Calculated properties

Formula & Theory & Remark & Result \\
\hline
the gas-phase reaction Lu(NEt2)3 → Lu(NHEt)(NEt2)2 + C2H4 & ωB97M-V//PBE0-D3(BJ) & not checked against measurements & heat of reaction at 298 K (ΔH, negative if exothermic) 83.4 kJ/mol; reaction Gibbs free energy at 298 K and 1 bar 30 kJ/mol; reaction Gibbs free energy at 500 K and 1 bar -7 kJ/mol; reaction Gibbs free energy at 700 K and 1 bar -43 kJ/mol \\
homogeneous gas reaction RuOF$_4$ + H$_2$O → Ru(OH)$_2$F$_4$ (addition route) & r2SCAN-D4//ωB97X-D3(BJ) & not checked against measurements; spin-contaminated & heat of reaction ΔH at 298 K 19.8 kJ/mol \\